Calculated properties

gallium orthophosphate (C2221, #20); DFT-r2SCAN; bulk modulus 19 GPa
Im-3m W(110) on I41/amd Mo2N(101); r2SCAN+rVV10; work of separation 5.35 J/m²; shortest distance across 2.44 Å; contact potential 1.31 eV
TiAl(101)/CdAs2(110) stack; r2SCAN+rVV10; shortest distance across 2.44 Å; interface dipole 0.788 eV
monolayer SnSe2 on Zn(10-10); r2SCAN+rVV10; change of vacuum level on adding the sheet 0.658 eV
F-43m BeTe(110) on P-4m2 AlInP2(112) [zincblende (110)]; r2SCAN+rVV10; work of separation 1.57 J/m²; shortest distance across 2.14 Å; interface dipole 0.00654 eV
hexagonal MoS2(0001) on Ba2BiSbO6(0001); r2SCAN+rVV10 with HSE06 band edges; valence offset (film less substrate) -0.597 eV; conduction offset (film less substrate) -1.85 eV
CoSi(110)/TaO2(100) stack; r2SCAN+rVV10; work of separation 1.19 J/m²; shortest distance across 1.72 Å; contact potential 0.522 eV
AlSb/GaAs0.0625Sb0.9375 on GaAs0.0625Sb0.9375(001); HSE06 + spin-orbit coupling; electron barrier from the first layer into the second -0.448 eV; hole barrier from the first layer into the second -0.401 eV; calculated first layer's gap 1.41 eV; calculated second layer's gap 0.561 eV